Simulation summary

Within r2SCAN, the (10-10) surface of SrPtIn in P-62m (13.1 Å film) is found to have a mean nearest-neighbour distance of 2.908 angstrom, an extent of the slab's atomic coordinates along the surface normal of 11.98 angstrom and a shortest interatomic distance d_min of 2.729 angstrom.

Neutral F in an interstitial position (F_{i}) in MnO6PbTe in P312, no. 149 (27-site supercell, all Δμ = 0 relative to the elemental phases) was studied in r2SCAN-L (remark: not the ground state; doubtful: it includes the strain energy of another functional's geometry), where its ΔEf equals 0.12 eV.

the Al4Fe3Mn2 (10-10) surface in P-3m1, no. 164 (film thickness 14.1 Å) was studied in PET-OMat-S (machine-learned potential), where its E_surf equals 2.00 J/m^2.

Within rMS-RPBEl, Mn2GeBr6 in C2/m (remark: doubtful: differences from other cells or methods may come from unequal k-meshes, smearings or other settings) is found to have a hole eff. mass (directional harmonic avg.) of 1.233 m₀.